Computed values

At the DFT (LDA) level, tetragonal Ni9GeSb2 in P4/mmm, tetragonal ([001] axis strained uniaxially by -3%) shows an average DOS within approximately ±0.4 eV of the Fermi level of 0.681 states/eV per atom.
At the r²SCAN+D3(BJ)-ATM level, hexagonal Ir7Ge3Si in P-6m2, hexagonal shows an average DOS within approximately ±0.4 eV of the Fermi level of 0.496 states/eV per atom.
At the DFT (r2SCAN) level, Mo2CoPtAl8 in R3 (-3% biaxial strain in the (10-10) plane) shows an average DOS within approximately ±0.4 eV of the Fermi level of 0.321 states/eV per atom and an avg. in-plane stress (+ = tension) of -9.527 GPa.
At the optB86b-vdW+SOC level, tetragonal Fe13CoIr2 in P4/mmm, tetragonal shows an average DOS within approximately ±0.4 eV of the Fermi level of 0.921 states/eV per atom, a maximum atom-resolved spin moment of 2.454 Bohr magnetons and a maximum absolute local orbital moment of 0.078 Bohr magnetons.
According to hybrid DFT (HSE06), orthorhombic In2Se in Pnnm, orthorhombic has an average DOS within approximately ±0.4 eV of the Fermi level of 0.256 states/eV per atom.
At the DFT (r2SCAN) level, orthorhombic Ti3Ni4Ge4 in Immm, orthorhombic (+0.5% biaxial strain parallel to (001)) shows an average DOS within approximately ±0.4 eV of the Fermi level of 0.553 states/eV per atom, an E_strained − E_unstrained of 0.572 meV per atom and an avg. in-plane stress (+ = tension) of 1.605 GPa.
At the DFT (r2SCAN) level, hexagonal Mo3InO9 in P6mm, hexagonal ([0001] axis strained uniaxially by +1.2%) shows an average DOS within approximately ±0.4 eV of the Fermi level of 0.201 states/eV per atom, a near-EF spin polarization of 69.32 %, a maximum atom-resolved spin moment of 0.325 Bohr magnetons, an E_strained − E_unstrained of 0.331 meV per atom and a uniaxial stress (tension positive) of 0.866 GPa.
At the DFT-PBEsol level, Nb3HfSi2Sn2 in P-6m2 shows an average DOS within approximately ±0.4 eV of the Fermi level of 0.482 states/eV per atom.
At the DFT (LDA) level, tetragonal TiFe2In in P4/mmm, tetragonal (↑↑ spin arrangement) shows an average DOS within approximately ±0.4 eV of the Fermi level of 1.133 states/eV per atom, a near-EF spin polarization of -39.35 % and a maximum atom-resolved spin moment of 0.466 Bohr magnetons.
According to revTPSS, monoclinic NbPt3 in P21/m, monoclinic has an average DOS within approximately ±0.4 eV of the Fermi level of 0.517 states/eV per atom.
At the mBEEF level, monoclinic TaPt3Se8 in C2/m, monoclinic (under 2 GPa) shows an average DOS within approximately ±0.4 eV of the Fermi level of 0.281 states/eV per atom.
At the hybrid DFT (HSE06) level, hexagonal Ti2Co3Ge in P63/mmc, hexagonal shows an average DOS within approximately ±0.4 eV of the Fermi level of 0.602 states/eV per atom.
At the DFT (r2SCAN) level, hexagonal BaSrSi4 in P6/mmm, hexagonal shows an average DOS within approximately ±0.4 eV of the Fermi level of 0.486 states/eV per atom.
According to hybrid DFT (HSE06), Zr2Ti2Fe2As3 in Amm2 has an average DOS within approximately ±0.4 eV of the Fermi level of 0.602 states/eV per atom.
According to hybrid DFT (HSE06), cubic TiB12 in Fm-3m, cubic has an average DOS within approximately ±0.4 eV of the Fermi level of 0.108 states/eV per atom.
At the hybrid DFT (HSE06) level, tetragonal Hf8Ru3Pd in P4/mmm, tetragonal shows an average DOS within approximately ±0.4 eV of the Fermi level of 0.681 states/eV per atom.